With HLE17, we obtain for a rhombohedral In4HgP4S(11-20) slab (space group No. 160) (d_slab = 6.2 Å) an electron affinity of 4.96 eV.

With r²SCAN+rVV10, we obtain for a scheelite-type MoBaO4(0 0 1) slab (space group No. 88) (d_slab = 9.5 Å) an electron affinity of 2.79 eV.